Calculated properties

compound & case & theory & remark & result \\
\hline
gas-phase reaction SiHMe3 → SiMe3 + H & - & CCSD(T)//PBE0-D3(BJ) & - & bond strength as the dissociation enthalpy at T = 298 K 394.9 kJ/mol \\
gas-phase reaction Sn(NMe2)2(OiPr)2 → Sn(NMe2)2(OiPr) + OiPr & - & PBE0-D3(BJ) & not checked against measurements & bond strength as the dissociation enthalpy at T = 298 K 291.8 kJ/mol; entropy of reaction at 298 K and 1 bar 200 J/(mol K) \\
gas-phase reaction SnCl3(OSiH3) → SnCl3 + OSiH3 & - & PBE0-D3(BJ) & not checked against measurements & bond strength as the dissociation enthalpy at T = 298 K 350.7 kJ/mol; entropy of reaction at 298 K and 1 bar 161 J/(mol K) \\
gas-phase reaction Cr(CO)5(NCMe) → Cr(CO)4(NCMe) + CO & NCMe: acetonitrile & ωB97M(2)//PBE0-D3(BJ) & this method missed its lab check & bond strength as the dissociation enthalpy at T = 298 K 163.6 kJ/mol \\